scalar-relativistic PBE0 gives a pair of neutral In and La atoms in vacuum (lowest-energy state found, with respect to the isolated atoms) (remark: not checked against measurements) an interaction energy at a separation of 2.4 Å of 0.232 eV, an interaction energy at a separation of 2.6 Å of -0.941 eV and an interaction energy at a separation of 2.8 Å of -1.469 eV.